Simulation summary

Compound & Space group & Method & Remark & E_f [eV/atom] \\
\hline
Ni3Pd & P6_3/mmc, No. 194 & SevenNet-l3i5 (machine-learned potential) & - & 0.00 \\
SrBi2Fe2O7 & R32, No. 155 & PBE+U & - & -1.90 \\
Cd2Zn2STe3 & Cm & PBE+D3 & - & -0.57 \\
CSi5 & P3m1, No. 156 & r2SCAN & doubtful: it includes the strain energy of another functional's geometry & 0.27 \\
NbSiCSn & P3m1, No. 156 & LDA & doubtful: it includes the strain energy of another functional's geometry & 0.80 \\
TaRhRu2 & P4/mmm & WC & doubtful: it includes the strain energy of another functional's geometry & -0.32 \\
RuCo & Pm-3m & PET-OMat-S (machine-learned potential) & - & 0.33 \\
Ga5P3As2 & R3m, No. 160 & r2SCAN & doubtful: it includes the strain energy of another functional's geometry & -0.48 \\
AgHg2N & P4/mmm, No. 123 & PBEsol & - & 0.84 \\
HfZrTi2S8 & P2/m & r²SCAN+D3(BJ) & - & -1.70 \\
Li2CaSiO4 & P3_121, No. 152 & MACE-MPA-0 (machine-learned potential) & - & -2.82 \\
W2Se3Te & P-3m1, No. 164 & rev-vdW-DF2 & - & -0.40 \\